DFT results

Formula; Space group; Case; Method; Result; lab value
NbMo₂Al; P4₂/mmc; -; r2SCAN; cell volume per atom 16 A^3/atom; -
Bi(CO₃)F; Amm2; -; HSE06; total magnetic moment per atom 0.0 μB/atom; -
Bi₂Se₃; Immm; -; r²SCAN, of the electrons alone, at long wavelengths; "birefringence 1.819; refractive index n 4.688"; -
BeH2; I-42d; -; r2SCAN; E_form -0.1 eV atom⁻¹; BeH2 (phase not stated): formation enthalpy = -19 kJ/mol (298 K)
K₂Ge₂Si₂O₇; P-3m1; -; r²SCAN+rVV10; "calculated density 3.45 g/cm^3; signed distance to the hull of all other phases (positive above) -31 meV atom⁻¹; atomisation energy per atom 5.46 eV atom⁻¹"; -
Sr₂AsI; R-3m; -; HSE06; total magnetic moment per atom 0.0 μB/atom; -
L12 Fe₃Ni; -; -; r2SCAN; "current polarization (j_↑ − j_↓)/(j_↑ + j_↓) 56 %; ħω_p (minimum over directions) 7.14 eV; plasma frequency maximized over polarization directions 7.14 eV; product of bulk resistivity and electron mean free path 6.7 10⁻¹⁶ Ω m²; best-axis resistivity scaling figure of merit ρ_0 × λ 6.7 10⁻¹⁶ Ω m²; worst-axis ρλ product 6.7 10⁻¹⁶ Ω m²"; -
TaIrGe; F-43m; -; PBE; "calculated density 13.56 g/cm^3; signed distance to the hull of all other phases (positive above) -150 meV atom⁻¹; atomisation energy per atom 7.00 eV atom⁻¹"; -
TlAcTe₂; R-3m; -; r²SCAN+rVV10; "lowest zone-center optical phonon frequency 42 cm⁻¹; maximum vibrational wavenumber 137 cm⁻¹"; -
LiBaP; P4/nmm; gap: G0W0, wavelength: 589, thickness: 100; an independent-particle absorption spectrum (r²SCAN+rVV10, shifted to G0W0's gap); "calculated offset of the absorption edge above E_g 0.00 eV; 589 nm refractive index 3.00; optical birefringence at 589 nm 0.024"; -
Sr₄NiHg; F-43m; wavelength: 633, thickness: 10; r²SCAN, from the optical spectrum; free-carrier plasma energy 1.74 eV; -
Sn(TeO₃)₂; P2₁; wavelength: 1064; at 1064 nm, r²SCAN carried to HSE06's gap by Miller's rule; "highest phase-matchable effective SHG coefficient at 1064 nm 2.62 pm/V; NLO FOM d²/n³ (phase-matched, 1064 nm) 0.91 pm²/V²; powder SHG coefficient at 1064 nm 4.86 pm/V; largest nonlinear optical coefficient d at 1064 nm with all waves polarised in the same direction 6.12 pm/V"; -
Ni₂PtSi; I4/mcm; -; PBE; "calculated density 11.49 g/cm^3; signed distance to the hull of all other phases (positive above) -2 meV atom⁻¹; atomisation energy per atom 5.41 eV atom⁻¹; electronic density of states at the Fermi level N(E_F) 0.28 per eV per atom"; -
BaMgH₄; Cmcm; -; r²SCAN, of the electrons alone, at long wavelengths; "birefringence 0.055; refractive index n 2.044"; -
ZrI₂; P6₃/mmc; temperature: 300; Boltzmann equation in PET-MAD, on a structure that the potential relaxed and DFT didn't; "orientationally averaged κ_ph at T = 300 K from the BTE with MLIP force constants 8.20 W/(m·K); lattice thermal conductivity along the most conductive direction at 300 K from the Boltzmann transport equation with a machine-learned potential 12.02 W/(m·K); lattice thermal conductivity along the least conductive direction at 300 K (BTE, machine-learned potential) 0.57 W/(m·K); ratio of κ_L along the most conductive direction to that along the least conductive at 300 K (Boltzmann transport, ML interatomic potential) 21.01; direction-averaged LTC in the isotopically pure limit at 300 K (MLP-based phonon BTE) 8.26 W/(m·K); avg. phonon linewidth/frequency (300 K, BTE, ML potential) 0.8 %"; -
CsTlSb₂O₄; C2; -; an optimally tuned hybrid with spin-orbit coupling; calculated electronic band gap 3.4 eV; -